DFT results

formula  symmetry  functional  remark  energy of mixing ΔE_mix (reference states: Ta2O5 and Nb2O5, both in space group Cmmm) [meV atom⁻¹]
TaNbO5  C2/m  SevenNet-l3i5 (machine-learned potential)  -  -1.570
TaNb3O10  Cm  DFT-PBE  doubtful: it includes the strain energy of another functional's geometry  -0.459